First-principles data

Compound	Space group	Functional	Remark	ΔE_mix vs. R3 SnBi2PbO6 and R3 SnLa2PbO6 [meV atom⁻¹]
Bi3LaO12Pb2Sn2	R3, #146	DFT (r2SCAN)	doubtful: it includes the strain energy of another functional's geometry	-19.62
SnLaBiPbO6	R3	rMS-RPBEl	doubtful: it includes the strain energy of another functional's geometry	16.88